Calculated properties

Compound & Symmetry & measured & Method & ion-clamped dielectric constant from the HSE06 hybrid functional \\
\hline
Be$_{2}$Al$_{3}$BS$_{8}$ & P$\bar{4}$ & - & HSE06, on the structure from r2SCAN & 4.81 \\
YWO$_{3}$N & P4$_{1}$ & - & HSE06, on the structure from r2SCAN & 4.61 \\
Sr$_{3}$Zr$_{2}$Ti(BO$_{3}$)$_{6}$ & P$\bar{1}$ & - & HSE06, on the structure from r2SCAN & 3.21 \\
orthorhombic gadolinium ferrite & - & - & HSE06, on the structure from r2SCAN & 5.13 \\
KBO$_{2}$ & R$\bar{3}$c & - & HSE06, on the structure from r2SCAN & 2.27 \\
KAsP$_{2}$O$_{7}$ & P2$_{1}$/c & - & HSE06, on the structure from r2SCAN & 2.61 \\
wurtzite GaSb & P63mc & GaSb (cubic, F-43m): electronic permittivity = 14.4 & HSE06, on the structure from r2SCAN+rVV10 & 12.89 \\
calcium oxide (CaO$_{2}$) & Immm & - & HSE06, on the structure from r2SCAN & 2.91 \\
tantalum vanadium oxide (Ta$_{2}$VO$_{6}$) & P4$_{2}$/mnm & - & HSE06, on the structure from r2SCAN+U & 5.55 \\
manganese platinum oxide (Mn$_{2}$PtO$_{6}$) & Pbcn & - & HSE06, on the structure from r2SCAN+U & 8.64 \\
GdAlNb2O6 & C2/m & - & HSE06, on the structure from r2SCAN & 6.35 \\
ordered Na$_{0.5}$Li$_{0.5}$N$_{3}$ & Pnma & - & HSE06, on the structure from r2SCAN+rVV10 & 2.39 \\
K2SrV4O12 & P4/nbm & - & HSE06, on the structure from r2SCAN & 2.95 \\
barium gadolinium oxide (Ba$_{3}$Gd$_{4}$O$_{9}$) & R32 & - & HSE06, on the structure from r2SCAN & 3.78 \\
NaSbTe2 & R-3m & - & HSE06, on the structure from r2SCAN+rVV10 & 14.06 \\
ordered Sn$_{0.5}$Ge$_{0.5}$Te$_{0.5}$Se$_{0.5}$ & R3m & - & HSE06, on the structure from r2SCAN+rVV10 & 25.81 \\
Lu2W3O12 & Pbcn & - & HSE06, on the structure from r2SCAN & 2.64 \\
ScSbO3 & Pnma & - & HSE06, on the structure from r2SCAN & 5.29 \\
BiTaO4 & Pnna & - & HSE06, on the structure from r2SCANh & 4.98 \\
vanadium tungsten oxide (VWO$_{4}$) & P$\bar{1}$ & - & HSE06, on the structure from r2SCAN+U & 6.52 \\